DFT results

When the reaction CpH* → (Cp)* + H* on Mo(111) is calculated with rev-vdW-DF2, the d_TS(C-H), breaking bond is 1.50 Å, the ν_imag of the transition state (magnitude, slab frozen) is 988 cm⁻¹, the q_ads(TS), net Bader charge is -0.99 e and the ZPE correction to the forward barrier is -0.16 eV.